Simulation summary

MnSnF4 in C2 | r²SCAN+U+rVV10 shifted to the HSE06 gap | onset of direct absorption at 1 per μm: 4.72 eV | calculated onset above band gap: 0.18 eV | onset of direct absorption at 10 per μm: 5.00 eV | direct absorption at 589 nm: 0.00 per μm | efficiency of an ideal solar cell 0.5 μm thick by direct absorption: 0.0 %
Ca6AsP2Br3 in C2/m | r²SCAN+rVV10 | energy of formation: -1.80 eV/atom
Cu3Au8In2 in Cmmm | DFT (r2SCAN) | interband ε2 (0.5 eV): 79 | interband ε2 (0.75 eV): 62 | interband ε2 (1 eV): 48 | interband ε2 (1.25 eV): 28 | interband ε2 (1.5 eV): 18 | interband ε2 (2 eV): 7.8
LiCePO in P4/nmm | DFT (r2SCAN) | mean Bader charge (Li): 0.85 e | mean Bader charge (Ce): 2.09 e | mean Bader charge (P): -1.72 e | mean Bader charge (O): -1.22 e
Y6Mg5Zn in Cmmm | DFT (r2SCAN) | electrons per atom (filled shells, Y 4d): 2.5 | band centre from the Fermi level (filled shells, Y 4d): -1.15 eV | electrons per atom (filled shells, Zn 3d): 9.9 | band centre from the Fermi level (filled shells, Zn 3d): -6.90 eV
ZrSbS4 in C2/m | r²SCAN+rVV10 | interband ε2 (0.5 eV): 0.00 | interband ε2 (0.75 eV): 0.16 | interband ε2 (1 eV): 0.32 | interband ε2 (1.25 eV): 0.89 | interband ε2 (1.5 eV): 2.1 | interband ε2 (2 eV): 6.2
AgW2O2F9 in P2/c | r²SCAN+rVV10 | elastic constant (C11): 60.8 GPa | elastic constant (C12): 14.7 GPa | elastic constant (C13): 15.6 GPa | elastic constant (C22): 45.4 GPa | elastic constant (C23): 9.6 GPa | elastic constant (C33): 41.1 GPa
Hg2SnSe4 in I-4 | r²SCAN+rVV10 shifted to the HSE06 gap | calculated onset above band gap: 0.05 eV | onset of direct absorption at 10 per μm: 2.31 eV | direct absorption at 589 nm: 7.9 per μm | efficiency of an ideal solar cell 0.5 μm thick by direct absorption: 29.7 %